| compound | symmetry | system | method | remark | result |
|---|---|---|---|---|---|
| Ti₄Co | I4/m | (100) surface, d_slab = 3.5 Å | DFT-PBEsol | - | near-Fermi-level density of states (DOS, window half-width ≈ 0.2 eV) 1.268 states/eV per atom |
| IrZn₂Ge | P6₃/mmc | (0001) surface, d_slab = 4.1 Å | DFT-PBEsol | - | near-Fermi-level density of states (DOS, window half-width ≈ 0.2 eV) 0.222 states/eV per atom |
| TiGaAl | I41/amd | (001) surface, 6.0 Å film | DFT-PBEsol | - | near-Fermi-level density of states (DOS, window half-width ≈ 0.2 eV) 0.479 states/eV per atom |
| Pd₂AuZn | Fm3̄m | (110) surface, d_slab = 4.4 Å | WC | - | near-Fermi-level density of states (DOS, window half-width ≈ 0.2 eV) 0.319 states/eV per atom |
| Sc₂NiAl | P4/mmm | (110) surface, d_slab = 6.8 Å | DFT (LDA) | - | near-Fermi-level density of states (DOS, window half-width ≈ 0.2 eV) 0.917 states/eV per atom |
| MgPt₂Si₂ | C2/m | (010) surface, d_slab = 13.7 Å | DFT-PBEsol | - | near-Fermi-level density of states (DOS, window half-width ≈ 0.2 eV) 0.320 states/eV per atom |
| GeBiGaTe4 | R3m | - | rev-vdW-DF2 | - | near-Fermi-level density of states (DOS, window half-width ≈ 0.2 eV) 0.298 states/eV per atom |
| La₃Cu₂Sn₂ | Immm | (100) surface, d_slab = 6.6 Å | DFT (LDA) | - | near-Fermi-level density of states (DOS, window half-width ≈ 0.2 eV) 1.516 states/eV per atom; maximum atom-resolved spin moment 0.000 Bohr magnetons |
| ZrInSn2 | P4/mmm | - | mBEEF | - | near-Fermi-level density of states (DOS, window half-width ≈ 0.2 eV) 0.537 states/eV per atom; mean Fermi velocity ⟨vF⟩ 5.444 10⁵ m/s |
| Y₂Ni₂Cu₃ | C2/m | - | DFT-r2SCAN | - | near-Fermi-level density of states (DOS, window half-width ≈ 0.2 eV) 0.538 states/eV per atom |
| RuCoGa₂ | Fm3̄m | - | r2SCAN+rVV10 | - | near-Fermi-level density of states (DOS, window half-width ≈ 0.2 eV) 0.318 states/eV per atom; mean Fermi velocity ⟨vF⟩ 6.854 10⁵ m/s |
| TiCoNiZn | I4̄m2 | - | DFT-PBEsol | - | near-Fermi-level density of states (DOS, window half-width ≈ 0.2 eV) 0.460 states/eV per atom; mean Fermi velocity ⟨vF⟩ 3.903 10⁵ m/s; G_Hill 78.54 GPa; Young's modulus E in the Hill approximation 207.2 GPa; elastic modulus C11 259.9 GPa; elastic modulus C12 142.2 GPa |
| Sr₈Ag | I4/mmm | (001) surface, d_slab = 4.4 Å | DFT-HSE06 | doubtful | near-Fermi-level density of states (DOS, window half-width ≈ 0.2 eV) 0.909 states/eV per atom |
| Sr2IrN2 | I4/mmm | (001) surface, 12.4 Å film | HSEsol | - | near-Fermi-level density of states (DOS, window half-width ≈ 0.2 eV) 0.560 states/eV per atom |
| NbO | Pm-3m | (110) surface, 9.9 Å film | DFT-r2SCAN | - | near-Fermi-level density of states (DOS, window half-width ≈ 0.2 eV) 0.557 states/eV per atom |
| Ti₄BiN₂S | P6̄m2 | - | DFT-PBEsol | - | near-Fermi-level density of states (DOS, window half-width ≈ 0.2 eV) 0.531 states/eV per atom; G_Hill 80.45 GPa; Young's modulus E in the Hill approximation 206.4 GPa; elastic modulus C11 274.2 GPa; elastic modulus C12 120.3 GPa; elastic modulus C13 100.6 GPa |
| ruthenium monoboride (RuB) | - | (101̄0) surface slab, about 12 Å thick, with gallium in place of the outermost boron | DFT-HSE06 | - | near-Fermi-level density of states (DOS, window half-width ≈ 0.2 eV) 0.279 states/eV per atom |
| ZrTiTe₃ | P2₁/m | (010) surface, d_slab = 3.8 Å | vdW-DF3-opt2 | - | near-Fermi-level density of states (DOS, window half-width ≈ 0.2 eV) 1.012 states/eV per atom |
| HfRh6Al5 | Cmmm | (010) surface, 12.6 Å film | DFT-PBEsol | - | near-Fermi-level density of states (DOS, window half-width ≈ 0.2 eV) 0.438 states/eV per atom |
| Nb₂VAu | P4/mmm | - | DFT (LDA) | - | near-Fermi-level density of states (DOS, window half-width ≈ 0.2 eV) 0.920 states/eV per atom; mean Fermi velocity ⟨vF⟩ 3.753 10⁵ m/s |
| CrZn₄ | I4/m | (110) surface, d_slab = 4.2 Å | HSE12s | - | near-Fermi-level density of states (DOS, window half-width ≈ 0.2 eV) 0.400 states/eV per atom; spin polarisation in the vicinity of the Fermi level -15.23 %; maximum atom-resolved spin moment 3.983 Bohr magnetons |
| Mg₆IrPd₂ | P3̄m1 | - | DFT-PBEsol | - | near-Fermi-level density of states (DOS, window half-width ≈ 0.2 eV) 0.361 states/eV per atom; G_Hill 27.11 GPa; Young's modulus E in the Hill approximation 72.62 GPa; elastic modulus C11 146.4 GPa; elastic modulus C12 60.96 GPa; elastic modulus C13 34.12 GPa |
| TiPdAu₂ | Pmmn | (100) surface, d_slab = 9.4 Å | DFT-r2SCAN | - | near-Fermi-level density of states (DOS, window half-width ≈ 0.2 eV) 0.737 states/eV per atom |
| Ti₄Ag₃ | I4/mmm | (110) surface, d_slab = 4.1 Å | DFT-PBEsol | - | near-Fermi-level density of states (DOS, window half-width ≈ 0.2 eV) 1.355 states/eV per atom |